| compound | symmetry | system | functional | remark | result |
|---|---|---|---|---|---|
| silicon | - | indium substitutional neighboring a tellurium substitutional, ground-state configuration in each charge state | DFT (r2SCAN) | - | algebraically smallest eigenvalue of Pij, the elastic dipole tensor, in the 0 charge state (positive if the crystal expands) 9.6 eV; P2 (q = 0), elastic dipole tensor eigenvalue with P1 ≤ P2 ≤ P3 (positive for expansion) 15.9 eV; largest eigenvalue of the defect force-dipole tensor at charge 0 (positive when the defect expands the lattice) 15.9 eV |
| 4H-silicon carbide | - | substitutional arsenic on the silicon site neighboring interstitial carbon, ground-state configuration in each charge state | DD-r2SCAN | not checked against measurements | algebraically smallest eigenvalue of Pij, the elastic dipole tensor, in the -1 charge state with EF at the valence-band edge (positive if the crystal expands) 10.1 eV; elastic dipole P_mid (intermediate eigenvalue, positive for outward expansion of the crystal), charge -1, EF = VBM 14.0 eV; largest principal elastic dipole component, q = -1, Fermi level referenced to and set at the VBM (positive sign for lattice dilation) 39.4 eV |
| cubic Sc2O3 | Ia-3 | interstitial In, in the lowest form on its migration path | DFT (PBEsol) | a rival form or path lies close; not checked against measurements | algebraically smallest eigenvalue of Pij, the elastic dipole tensor, in the +1 charge state with EF at the valence-band edge (positive if the crystal expands) 19.1 eV; elastic dipole P_mid (intermediate eigenvalue, positive for outward expansion of the crystal), charge +1, EF = VBM 19.1 eV; largest principal elastic dipole component, q = +1, Fermi level referenced to and set at the VBM (positive sign for lattice dilation) 21.5 eV |
| alpha-Al2O3 | R-3c | Zr on Al's site next to interstitial H, in its lowest form at each charge | DFT (r2SCAN) | not checked against measurements | algebraically smallest eigenvalue of Pij, the elastic dipole tensor, in the 0 charge state (positive if the crystal expands) 14.0 eV; P2 (q = 0), elastic dipole tensor eigenvalue with P1 ≤ P2 ≤ P3 (positive for expansion) 25.4 eV; largest eigenvalue of the defect force-dipole tensor at charge 0 (positive when the defect expands the lattice) 25.4 eV |